Computed values

Calculations on the reaction Ru(tmm)(CO)3 → Ru(tmm)(CO)2* + CO (Ru(tmm)(CO)3 = tricarbonyl(trimethylenemethane)ruthenium) at a full inhibitor layer of benzotriazole (bound by benzotriazole + NH2* → C6H4N3* + NH3; 3.4 per nm²) on amorphous Si3N4 with surface densities of 4.3 NH2 and 4.3 NH per nm² (1.16 nm² cell) with rev-vdW-DF2//r2SCAN+rVV10 (remark: not checked against measurements; from a constrained structure, not a true saddle; its edge-sharing tetrahedra may be unusually reactive; one patch of a glass that a learned potential made; the slab has a lower form) yield a TS energy relative to separated reactants of 3.24 eV, an activation energy from the adsorbed state of 3.76 eV and a ΔETS = ETS(with inhibitor) − ETS(without inhibitor), best site on each surface of 2.26 eV.
Calculations on a Ru_i center in hexagonal gallium(III) nitride (net spin 1 μB at charge +1 and 0 μB at charge 0, in a metastable form at charge +1) with DD-r2SCAN (remark: one charge is never the lowest (negative U); the spin is unsure) yield a charge-state transition level (+/0) referenced to the VBM of 2.61 eV and a charge-state transition level (+/0) under the CBM of 1.08 eV.
Calculations on SiMe3(OEt) adsorbed on bare Ru(0001) (coverage 0.99 per nm², intact) with r2SCAN+rVV10 (remark: this method missed its lab check; at best metastable, as a reacted form is lower in r2SCAN+rVV10) yield an adsorption energy, defined as E(adsorbate/surface) − E(surface) − E(free adsorbate) of -1.14 eV.
With DFT-r2SCAN, we obtain for substitutional Ni (Ni_Ti) in the off-centre configuration in titanium disilicide (Cmcm) a relaxation volume in a 216-site supercell of 0.4 Å^3, a shortest defect–Si distance of 2.17 Å, an off-center displacement of the Ni defect atom of 0.72 Å and a net atomic charge of the Ni defect atom from Bader analysis of -0.53 e.
Calculations on interstitial N at the coincidence interface of tetragonal MoSi2(110) with N-terminated TiN(111) (one solute atom per 0.71 nm², matched at 4:9 surface cells, rotated by 0.1°, TiN strained by 0.9% and 0.6%) with DFT-r2SCAN (remark: this method missed its lab check; an idealized interface, with no sites tried inside the TiN; the fracture surfaces are metastable) yield a Rice-Wang change in work of separation per solute atom, solute on the TiN fracture surface (negative if embrittling) of 0.98 eV and a segregation-induced change in W_sep per unit area (solute staying on the TiN fracture surface) of 0.22 J/m^2.
With RPBE//rev-vdW-DF2, we obtain for CH on the (211) surface of rhodium (remark: the same calculation in rev-vdW-DF2 missed its lab check) a formation energy relative to CH4(g) and H2(g) of 1.03 eV.
Calculations on interstitial fluorine (F_i) diffusion in cassiterite (stannic oxide) (path: the lowest for long-range travel along one line, charge +1) with DFT-PBEsol (remark: a rival form or path lies close; not checked against measurements) yield a migration volume ΔVm = ∂Em/∂P of 0.5 Å^3, a strain derivative of the migration barrier for biaxial strain in the (001) plane (tensile positive) of -27 meV/%, a (∂Em/∂ε)_min over orientations, uniaxial stress along [100], tension positive of -19 meV/% and a maximum strain derivative of the migration barrier over orientations, uniaxial stress along [100] (tensile strain positive) of 8 meV/%.
Calculations on the initial uptake of trichloro(cyclopentadienyl)hafnium after the inhibitor aniline (100 Pa; a layer with a one-molecule gap in each cell wherever it stays) on bare W(110) vs. a-SiO2 (4.1 OH/nm²) (precursor at 10 Pa) with transition-state theory on r2SCAN+rVV10 (no better than guessing on published processes) (remark: this method missed its lab check on sticking probabilities; first steps on ideal surfaces, not a film's selectivity; one patch of a glass that a learned potential made; the slab has a lower form; this approach missed its lab check on selectivity; uptake on SiO2 may be too low; uptake on W(110) may be too high) yield a log10 of the relative uptake rate on W(110) versus SiO2 at 150 °C of 1.2, a log10 of the relative uptake rate on W(110) versus SiO2 at 250 °C of 2.2 and a log10 of the relative uptake rate on W(110) versus SiO2 at 350 °C of 2.8.